First-principles data

According to HSE12s, a (111) film of Rh3Ga (about 13 Å thick, with In for the outermost Ga) has a DOS near EF (about ±0.2 eV) of 0.640 states/eV per atom.
At the r2SCAN+rVV10 level, antimony incorporated on the silicon sublattice (Sb(Si)) in ZnSiO3 ilmenite (1 in every 8 substituted) shows an energy of substitution of 6.8 eV.
According to LDA, Hf2Sb (I4/mmm) (remark: doubtful: it includes the strain energy of another functional's geometry) has a formation energy per atom of -0.4 eV per atom.
At the SOGGA level, Zr3Cu5 intermetallic (No. 123) shows a DOS near EF (about ±0.4 eV) of 0.657 states/eV per atom.
According to HSE, a (101) slab of Mg5Pd4Ni intermetallic (No. 123) (film thickness 11.8 Å) (remark: doubtful) has a DOS near EF (about ±0.2 eV) of 0.324 states/eV per atom.
According to r²SCAN, a neutral O vacancy in Cs2Sn2O3 (R-3m) (28-atom cell) has a mean radial shift ⟨Δr⟩ of the defect's first neighbours (negative if inward) of -0.139 Å and a maximum host-atom displacement Δr_max of 0.140 Å.
According to r2SCAN+D3(BJ)-ATM, lanthanum incorporated on the vanadium sublattice (La(V)) in scheelite-type ScVO4 (1 in every 8 substituted) has an energy of substitution of 3.6 eV.
According to HSE, the Cs2Po5 (001) surface (No. 12) (film thickness 5.3 Å) (remark: doubtful: it includes the strain energy of another functional's geometry) has a surface energy γ of 0.1 J/m^2.
At the r²SCAN level, a neutral interstitial hydrogen atom (H(i)) in CoNiCr4S8 (cobalt nickel chromium sulfide) (No. 119) (supercell size: 28 atoms) (remark: doubtful) shows a DOS near EF (about ±0.4 eV) of 0.366 states/eV per atom, a near-EF spin polarization of 44.81 %, a cell spin magnetic moment of 23.36 μB and a largest on-site spin moment of 2.943 μB.
According to HSEsol, rhenium incorporated on the indium sublattice (Re(In)) in damiaoite (PtIn2) (1 in every 16 substituted) has a DOS near EF (about ±0.4 eV) of 0.402 states/eV per atom.
At the HISS+SOC level, the (001) surface of YMoN3 (C2/c) (8.6 Å film) shows a valence band maximum below the vacuum level of 6.6 eV.
At the LDA level, a (110) slab of MgC2 (magnesium carbide) (No. 136) (film thickness 11.1 Å) shows a valence band maximum below the vacuum level of 6.5 eV.